* rhombohedral ZnSiO3 (space group R3c, no. 161): r2SCAN meta-GGA E_f -2.3 eV atom⁻¹ [experimental value: ZnSiO3 (phase not stated): formation enthalpy -1260 kJ/mol (298 K)]